1. amorphous In-Ga-Zn-O (In:Ga:Zn = 5:1:6), H atom (nearest O at 0.972 and 2.65 Å; its O has Zn at 2.05 Å (which has 4 O), In at 2.30 Å (5 O), In at 2.33 Å (5 O)) at an O vacancy holding two H (charge +1; as one H on metal and a hydroxyl; the missing O was bonded to 2 In and 1 Ga; nearest metals Ga at 1.9 Å, In at 2.4 Å, In at 2.5 Å, Zn at 3.2 Å and Zn at 3.7 Å): LAK on r2SCAN geometries (remark: a learned potential made the glass; this form is never the stable one in HSE06) net s spin on the atom (in its PAW sphere) -0.005 electrons
2. amorphous In-Ga-Zn-O (In:Ga:Zn = 4:2:3), In atom (neighbours O at 2.06, 2.07, 2.23 and 2.26 Å; nearest metal In at 2.89 Å; 2.14 Å from the defect) with the most spin in its sphere at an O vacancy (charge +1; the missing O was bonded to 3 In; nearest metals In at 2.1 Å, In at 2.1 Å, In at 2.5 Å, Zn at 2.9 Å and In at 3.3 Å): HSE06 on r2SCAN geometries (remark: a learned potential made the glass; it may ionize in a larger cell; this form is never the stable one in HSE06) net s spin on the atom (in its PAW sphere) 0.071 electrons, net p spin on the atom (in its PAW sphere) 0.026 electrons, net d spin on the atom (in its PAW sphere) 0.015 electrons
3. amorphous In-Ga-Zn-O (In:Ga:Zn = 1:3:2), Ga atom (neighbours O at 1.81, 1.83 and 1.84 Å; nearest metal Ga at 2.77 Å; 1.84 Å from the defect) with the most spin in its sphere at an O vacancy (charge +1; the missing O was bonded to 1 In and 2 Ga; nearest metals Ga at 1.8 Å, Ga at 1.8 Å, In at 2.5 Å, Ga at 3.0 Å and Zn at 3.2 Å): DFT-r2SCAN (remark: a learned potential made the glass; this form is never the stable one in HSE06) net s spin on the atom (in its PAW sphere) 0.051 electrons, net p spin on the atom (in its PAW sphere) 0.091 electrons, net d spin on the atom (in its PAW sphere) 0.016 electrons
4. amorphous In-Ga-Zn-O (In:Ga:Zn = 1:1:4), O atom (neighbours Zn at 1.90 Å (which has 4 O), Zn at 2.05 Å (5 O), In at 2.11 Å (5 O); 2.38 Å from the defect) at interstitial H (charge 0; as H on metal; nearest metals Zn at 1.8 Å, Zn at 1.8 Å, Ga at 3.1 Å, In at 3.1 Å and Zn at 3.2 Å): DFT-r2SCAN (remark: a learned potential made the glass; the structure isn't a minimum in HSE06; this form is never the stable one in HSE06) net s spin on the atom (in its PAW sphere) 0.005 electrons, net p spin on the atom (in its PAW sphere) 0.159 electrons
5. InGaZnO4 in a low-density amorphous state at 5.53 g/cm³, O atom (neighbours Ga at 1.86 Å (which has 4 O), In at 2.10 Å (5 O), In at 2.10 Å (4 O); 2.46 Å from the defect) at interstitial H (charge 0; as H on metal; nearest metals Zn at 1.8 Å, In at 2.2 Å, In at 3.0 Å, Zn at 3.1 Å and Zn at 3.3 Å): LAK on r2SCAN geometries (remark: a learned potential made the glass; the structure isn't a minimum in HSE06; this form is never the stable one in HSE06) net s spin on the atom (in its PAW sphere) 0.003 electrons, net p spin on the atom (in its PAW sphere) 0.047 electrons
6. amorphous Ga-Zn oxide (Ga:Zn = 1:5), Ga atom (neighbours O at 1.79, 1.84 and 1.85 Å; nearest metal Zn at 2.94 Å; 1.78 Å from the defect) with the most spin in its sphere at an O vacancy (charge +1; the missing O was bonded to 1 Ga and 2 Zn; nearest metals Ga at 1.8 Å, Zn at 1.9 Å, Zn at 2.0 Å, Zn at 3.2 Å and Ga at 3.2 Å): LAK on r2SCAN geometries (remark: a learned potential made the glass; this form is never the stable one in HSE06) net s spin on the atom (in its PAW sphere) 0.027 electrons, net p spin on the atom (in its PAW sphere) 0.052 electrons, net d spin on the atom (in its PAW sphere) 0.014 electrons
7. amorphous In-Ga oxide (In:Ga = 3:1), In atom (neighbours O at 2.09, 2.10, 2.12, 2.23 and 2.36 Å; nearest metal In at 3.07 Å; 4.68 Å from the defect) at an O vacancy (charge +1; the missing O was bonded to 3 In and 1 Ga; nearest metals Ga at 1.8 Å, In at 2.3 Å, In at 2.4 Å, In at 3.2 Å and In at 3.7 Å): DFT-r2SCAN (remark: a learned potential made the glass; it may ionize in a larger cell; this form is never the stable one in HSE06) net s spin on the atom (in its PAW sphere) 0.004 electrons, net p spin on the atom (in its PAW sphere) 0.002 electrons, net d spin on the atom (in its PAW sphere) 0.001 electrons
8. amorphous In-Ga-Zn-O (In:Ga:Zn = 1:2:1), Ga atom (neighbours O at 1.87, 1.94, 2.00, 2.00 and 2.03 Å; nearest metal Ga at 2.95 Å; 1.85 Å from the defect) at an O vacancy (charge +1; the missing O was bonded to 3 Ga; nearest metals Ga at 1.8 Å, Ga at 1.9 Å, Ga at 2.1 Å, Zn at 2.7 Å and Ga at 3.6 Å): DFT-r2SCAN (remark: a learned potential made the glass; this form is never the stable one in HSE06) net s spin on the atom (in its PAW sphere) 0.003 electrons, net p spin on the atom (in its PAW sphere) 0.009 electrons, net d spin on the atom (in its PAW sphere) 0.009 electrons
9. amorphous In-Ga-Zn-O (In:Ga:Zn = 3:1:2), In atom (neighbours O at 2.10, 2.16, 2.16 and 2.24 Å; nearest metal Zn at 3.01 Å; 2.1 Å from the defect) with the most spin in its sphere at an O vacancy (charge +1; the missing O was bonded to 3 In and 1 Zn; nearest metals Zn at 1.7 Å, In at 2.1 Å, In at 2.4 Å, In at 2.7 Å and In at 3.4 Å): HSE06 on r2SCAN geometries (remark: a learned potential made the glass; it may ionize in a larger cell; this form is never the stable one in HSE06) net s spin on the atom (in its PAW sphere) 0.124 electrons, net p spin on the atom (in its PAW sphere) 0.065 electrons, net d spin on the atom (in its PAW sphere) 0.007 electrons
10. amorphous In-Ga-Zn-O (In:Ga:Zn = 1:3:6), Ga atom (neighbours O at 1.84, 1.85 and 1.93 Å; nearest metal Zn at 2.97 Å; 1.85 Å from the defect) with the most spin in its sphere at an O vacancy (charge +1; the missing O was bonded to 2 Ga and 2 Zn; nearest metals Ga at 1.9 Å, Zn at 2.4 Å, Zn at 2.4 Å, Ga at 2.7 Å and Ga at 3.5 Å): DFT-r2SCAN (remark: a learned potential made the glass; this form is never the stable one in HSE06) net s spin on the atom (in its PAW sphere) 0.127 electrons, net p spin on the atom (in its PAW sphere) 0.113 electrons, net d spin on the atom (in its PAW sphere) 0.004 electrons
11. amorphous Ga-Zn oxide (Ga:Zn = 1:2), O atom (neighbours Ga at 1.87 Å (which has 3 O), Zn at 1.94 Å (5 O), Zn at 2.02 Å (4 O), Zn at 2.32 Å (4 O); 2.11 Å from the defect) at an O vacancy holding one H (charge 0; as H on metal; the missing O was bonded to 1 Ga and 2 Zn; nearest metals Zn at 1.4 Å, Zn at 2.0 Å, Ga at 2.6 Å, Ga at 3.2 Å and Zn at 3.5 Å): LAK on r2SCAN geometries (remark: a learned potential made the glass; this form is never the stable one in HSE06) net s spin on the atom (in its PAW sphere) 0.003 electrons, net p spin on the atom (in its PAW sphere) 0.066 electrons
12. amorphous In-Ga-Zn-O (In:Ga:Zn = 2:1:1), Ga atom (neighbours O at 1.86 and 1.88 Å; H at 1.78 Å; nearest metal Zn at 2.97 Å; 1.78 Å from the defect) with the most spin in its sphere at an O vacancy holding one H (charge 0; as H on metal; the missing O was bonded to 1 In, 1 Ga and 1 Zn; nearest metals Zn at 2.0 Å, Ga at 2.2 Å, In at 2.2 Å, Ga at 3.0 Å and Zn at 3.5 Å): LAK on r2SCAN geometries (remark: a learned potential made the glass; the structure isn't a minimum in HSE06; it may ionize in a larger cell; this form is never the stable one in HSE06) net s spin on the atom (in its PAW sphere) 0.149 electrons, net p spin on the atom (in its PAW sphere) 0.112 electrons, net d spin on the atom (in its PAW sphere) 0.002 electrons
13. amorphous In-Ga oxide (In:Ga = 1:5), Ga atom (neighbours O at 1.90, 1.90, 1.97, 1.99 and 2.02 Å; nearest metal Ga at 2.88 Å; 5.86 Å from the defect) at an O vacancy holding one H (charge 0; as H on metal; the missing O was bonded to 3 Ga; nearest metals Ga at 1.7 Å, Ga at 1.9 Å, Ga at 2.2 Å, In at 3.1 Å and Ga at 3.4 Å): HSE06 on r2SCAN geometries (remark: a learned potential made the glass; this form is never the stable one in HSE06) net s spin on the atom (in its PAW sphere) 0.008 electrons, net p spin on the atom (in its PAW sphere) 0.007 electrons, net d spin on the atom (in its PAW sphere) 0.001 electrons
14. amorphous In-Ga-Zn-O (In:Ga:Zn = 1:4:1), Ga atom (neighbours O at 1.87, 1.88, 1.97 and 2.00 Å; nearest metal Ga at 2.94 Å; 4.05 Å from the defect) with the most spin in its sphere at an O vacancy holding one H (charge 0; as H on metal; the missing O was bonded to 1 In, 2 Ga and 1 Zn; nearest metals Ga at 1.8 Å, Zn at 2.1 Å, In at 2.3 Å, Ga at 2.5 Å and Ga at 3.5 Å): HSE06 on r2SCAN geometries (remark: a learned potential made the glass; it may ionize in a larger cell; this form is never the stable one in HSE06) net s spin on the atom (in its PAW sphere) 0.130 electrons, net p spin on the atom (in its PAW sphere) 0.090 electrons, net d spin on the atom (in its PAW sphere) 0.008 electrons
15. amorphous Ga2O3, Ga atom (neighbours O at 1.85, 1.89, 1.93 and 1.97 Å; nearest metal Ga at 2.87 Å; 2.0 Å from the defect) at an O vacancy (charge +1; the missing O was bonded to 3 Ga; nearest metals Ga at 1.7 Å, Ga at 2.0 Å, Ga at 2.3 Å, Ga at 3.1 Å and Ga at 3.6 Å): HSE06 on r2SCAN geometries (remark: a learned potential made the glass; this form is never the stable one in HSE06) net s spin on the atom (in its PAW sphere) 0.013 electrons, net p spin on the atom (in its PAW sphere) 0.017 electrons, net d spin on the atom (in its PAW sphere) 0.011 electrons
16. amorphous Ga-Zn oxide (Ga:Zn = 2:1), O atom (neighbours Ga at 1.84 Å (which has 4 O), Zn at 1.91 Å (4 O), Zn at 1.99 Å (5 O); 2.96 Å from the defect) at an O vacancy holding one H (charge 0; as H on metal; the missing O was bonded to 3 Ga; nearest metals Ga at 1.5 Å, Ga at 2.0 Å, Ga at 2.7 Å, Zn at 2.8 Å and Zn at 3.4 Å): DFT-r2SCAN (remark: a learned potential made the glass; this form is never the stable one in HSE06) net s spin on the atom (in its PAW sphere) 0.007 electrons, net p spin on the atom (in its PAW sphere) 0.081 electrons